DFT-LDA run on monofluorosilane (space group P21/c) finished: electron effective mass = 0.85 m_0
PBEsol+DMFT run on Co5Ti (space group F-43m), (001) plane strained biaxially by +2.25% finished: largest persistent d-electron local moment in the paramagnet = 1.352 μ_B, max. d-shell μ_inst = 1.771 μ_B, mass enhancement m*/m = 2.531
PET-OMat-S (machine-learned potential) run on LiBaSbICl5 (space group P1) finished: incompressibility = 20 GPa
HSE06 hybrid DFT run on CdLi2SiS2Se2 (space group Pc) (remark: doubtful: it includes the strain energy of another functional's geometry) finished: E − E(Fmm2 ordering) = -2.696 meV per atom
MS1 run on VSiGe (space group P3112) finished: average DOS within approximately ±0.2 eV of the Fermi level = 0.563 states/eV per atom
MACE-MPA-0 (machine-learned potential) run on W5V3 (space group Im-3m) finished: VRH shear modulus G = 97.19 GPa, Young's modulus E in the Hill approximation = 264.3 GPa, elastic stiffness coefficient c11 = 493.8 GPa, elastic stiffness coefficient c12 = 223.6 GPa, elastic stiffness coefficient c44 = 77.78 GPa, ν_H = 0.360
HSE06 hybrid DFT run on LiICl2 (space group P63/mmc), under 0.5 GPa finished: optical absorption threshold at 10 per micron = 4.369 eV, power reflection coefficient at 589 nm = 11.41 %, n at 589 nm = 2.020, k at 589 nm = 0.001, n at 193 nm = 0.777, k at 193 nm = 0.951
DD-PBE0 run on CaSrNI (space group R3m) finished: computed lowest direct bandgap = 3.357 eV